Computed values

| Formula | Space group | System | Method | Ionization potential (IP) [eV] |
|---|---|---|---|---|
| polar orthorhombic HfO2 (110) surface | Pca2_1, orthorhombic | terminated by 2 O, with O beneath, from the bulk band edges | hybrid DFT (HSE06) | 7.02 |
| NaYO2 | C2/c | (24-1) surface, ending in NaYO2 over NaYO2, from the bulk band edges | hybrid DFT (HSE06) | 5.56 |
| SrAg2SiSe4 | I222 | (010) surface, ending in 2 Se over SrAg2Si, from the bulk band edges | r2SCAN+rVV10 | 4.64 |
| monoclinic La2ScRhO6 (010) surface | P2_1/c, monoclinic | terminated by 2 O, with La beneath, from the bulk band edges | DFT (r2SCAN) | 4.75 |
| tetragonal Hf3GeO8 (112) surface | I-42m, tetragonal | terminated by 2 O, with O beneath, from the bulk band edges | DFT (r2SCAN) | 7.84 |
| monoclinic ordered Ge0.3125Si0.6875 (001) surface | Cm, monoclinic | terminated by half a plane of Ge, with Si beneath, from the bulk band edges | hybrid DFT (HSE06) | 5.05 |
| orthorhombic LaRhS3 (001) surface | Pnma, orthorhombic | S-terminated, with La beneath, from the bulk band edges | hybrid DFT (HSE06) | 5.06 |
| monoclinic SrZn2F6 (010) surface | C2/m, monoclinic | SrZn2F6-terminated, with SrZn2F6 beneath, from the bulk band edges | hybrid DFT (HSE06) | 8.87 |
| double perovskite Ca3WO6 (001) surface | - | O-terminated, with O and CaW beneath, from the bulk band edges | DFT (r2SCAN) | 6.29 |
| wadsleyite (Mg2SiO4) | - | (010)-oriented surface, terminated by half a plane of Mg, with O beneath, from the bulk band edges | DFT (r2SCAN) | 5.88 |
| Ba2CoB6O12 | R-3 | (01-12) surface, ending in O (out of BO) over Ba, B (out of BO) and O, from the bulk band edges | hybrid DFT (HSE06) | 6.30 |
| tetragonal Tl3BiCl6 (110) surface | P4_2/m, tetragonal | terminated by half a plane of Tl, with Cl beneath, from the bulk band edges | r2SCAN+rVV10 | 6.24 |
| MgZn4S5 | P3m1 | (10-10) surface, ending in Mg2Zn3S5 over Zn5S5, from the bulk band edges | DFT (r2SCAN) | 6.07 |
| Na2Mn(NH2)4 | P21/c | (10-1) surface, ending in H over H (out of NaNH), NH2 (out of NaN3H3), H, NaN2H (out of NaN3H3), NaN (out of NaNH) and Mn, from the bulk band edges | hybrid DFT (HSE06) | 4.48 |
| antiperovskite K3AuO (100) surface | - | KAu-terminated, with K2O beneath, from the bulk band edges | r2SCAN+rVV10 | 2.87 |
| orthorhombic GaO (010) surface | Imm2, orthorhombic | Ga-terminated, with 2 O beneath, from the bulk band edges | hybrid DFT (HSE06) | 6.65 |